Simulation summary

the junction between ZnSe and ZnₓMg₁₋ₓSe (x = 0.75) (substrate: ZnSe(001)) was studied in HSE06+SOC, where its electron barrier from the first layer into the second equals 0.037 eV, its hole barrier from the first layer into the second equals 0.183 eV, its theoretical first layer's gap equals 2.323 eV and its theoretical second layer's gap equals 2.543 eV. Within HSE06+SOC, the junction between GaP₁₋ₓSbₓ (x = 0.5) and InAs₁₋ₓPₓ (x = 0.8125) (substrate: InP(110)) is found to have an electron barrier from the first layer into the second of -0.344 eV, a hole barrier from the first layer into the second of 0.587 eV, a theoretical first layer's gap of 0.937 eV and a theoretical second layer's gap of 1.180 eV. the junction between AlN and AlₓGa₁₋ₓN (x = 0.8125) (substrate: Al₀.₁₈₇₅Ga₀.₈₁₂₅N(0001)) was studied in HSE06+SOC, where its electron barrier from the first layer into the second equals -0.359 eV, its theoretical first layer's gap equals 5.183 eV and its theoretical second layer's gap equals 4.765 eV. Within HSE06+SOC, the junction between InₓAl₁₋ₓP (x = 0.3125) and In₀.₅Al₀.₀₆₂₅Ga₀.₄₃₇₅P (substrate: GaP₀.₆₂₅Sb₀.₃₇₅(001)) is found to have an electron barrier from the first layer into the second of 0.169 eV, a hole barrier from the first layer into the second of -0.235 eV, a theoretical first layer's gap of 2.017 eV and a theoretical second layer's gap of 1.951 eV. Within HSE06+SOC, the junction between Al₀.₁₂₅Ga₀.₈₇₅As₀.₅P₀.₅ and AlₓGa₁₋ₓAs (x = 0.3125) (substrate: GaAs(001)) is found to have an electron barrier from the first layer into the second of -0.013 eV, a hole barrier from the first layer into the second of -0.047 eV, a theoretical first layer's gap of 1.778 eV and a theoretical second layer's gap of 1.718 eV. the junction between Ge and Si₁₋ₓGeₓ (x = 0.34375) (substrate: Ge(110)) was studied in HSE06+SOC, where its electron barrier from the first layer into the second equals -0.245 eV, its hole barrier from the first layer into the second equals 0.390 eV, its theoretical first layer's gap equals 0.716 eV and its theoretical second layer's gap equals 0.861 eV. Within HSE06+SOC, the junction between Ge₁₋ₓSnₓ (x = 0.0625) and In₀.₃₇₅Al₀.₆₂₅P₀.₈₁₂₅Sb₀.₁₈₇₅ (substrate: GaAs(110)) (remark: this method failed a lab check: barrier for electrons) is found to have an electron barrier from the first layer into the second of 0.103 eV. Al0.5Ga0.5As/Al0.6875Ga0.3125As on GaAs(001) was studied in HSE06+SOC, where its electron barrier from the first layer into the second equals -0.109 eV, its hole barrier from the first layer into the second equals 0.107 eV, its theoretical first layer's gap equals 1.956 eV and its theoretical second layer's gap equals 1.954 eV.